Computed values

r2SCAN run on SrCaAl4O8 (space group Imm2, orthorhombic) finished: refractive index n_a (E ∥ a) = 1.677, refractive index for light polarized along the b axis = 1.694, n (E ∥ c) = 1.688
r2SCAN run on Pb4Zr3TiO12 (space group Pm) finished: refractive index n for polarisation along θ = 51° from z, φ = 180° from x = 2.324, refractive index for light polarized along the b axis = 2.396, refractive index n for polarisation along θ = 39° from z, φ = 0° from x = 2.400
r2SCAN and r2SCAN+rVV10 run on SrCaP2 (space group P-62m, hexagonal) finished: n (E ⊥ c) = 2.439, n (E ∥ c) = 2.956
r2SCAN run on CaZnO2 (space group Pna21) finished: refractive index n_a (E ∥ a) = 1.903, refractive index for light polarized along the b axis = 1.871, n (E ∥ c) = 1.872
r2SCAN run on calcium carbonate (space group P321, trigonal) finished: n (E ⊥ c) = 1.672, n (E ∥ c) = 1.504 [measured: CaCO3 (calcite, R-3c): refractive index = 1.658 (at 589 nm, in the basal plane, 293 K), refractive index = 1.49 (at 500 nm, along c, 298 K)]
r2SCAN run on Ag2Ga2TeS3 (space group C2, monoclinic) finished: refractive index n for polarisation along θ = 85° from z, φ = 180° from x = 2.618, refractive index for light polarized along the b axis = 2.655, refractive index n for polarisation along θ = 5° from z, φ = 0° from x = 2.716
r2SCAN and r2SCAN+rVV10 run on Mg3CdTe4 (space group P-4m2) finished: n (E ⊥ c) = 2.345, n (E ∥ c) = 2.330
r2SCAN run on Bi3AlS6 (space group Cmc21, orthorhombic) finished: refractive index n_a (E ∥ a) = 3.307, refractive index for light polarized along the b axis = 3.219, n (E ∥ c) = 3.232
r2SCAN run on Zn2PN3 (space group Cmc21) finished: refractive index n_a (E ∥ a) = 2.238, refractive index for light polarized along the b axis = 2.236, n (E ∥ c) = 2.250
r2SCAN run on HgZn3S4 (space group Pmn21, orthorhombic) finished: refractive index n_a (E ∥ a) = 2.450, refractive index for light polarized along the b axis = 2.433, n (E ∥ c) = 2.473
r2SCAN run on In5GaF8 (space group I-4, tetragonal) finished: n (E ⊥ c) = 2.083, n (E ∥ c) = 2.072
r2SCAN run on CuPt-ordered Ga2AsP (space group R3m, rhombohedral) finished: n (E ⊥ c) = 3.216, n (E ∥ c) = 3.212
r2SCAN run on Sr2CaP2 (space group Cmc21, orthorhombic) finished: refractive index n_a (E ∥ a) = 2.522, refractive index for light polarized along the b axis = 2.511, n (E ∥ c) = 2.541
r2SCAN run on MgZn2O3 (space group Imm2, orthorhombic) finished: refractive index n_a (E ∥ a) = 1.935, refractive index for light polarized along the b axis = 1.919, n (E ∥ c) = 1.914
r2SCAN run on Ca3Ti2O7 (space group Imm2, orthorhombic) finished: refractive index n_a (E ∥ a) = 2.212, refractive index for light polarized along the b axis = 2.192, n (E ∥ c) = 2.175 [measured: Ca3Ti2O7 (Cmc21): refractive index = 2.22 (at 589 nm, in the basal plane), refractive index = 2.16 (at 589 nm, along c)]
r2SCAN run on CuAlGeS4 (space group I-4, tetragonal) finished: n (E ⊥ c) = 2.447, n (E ∥ c) = 2.526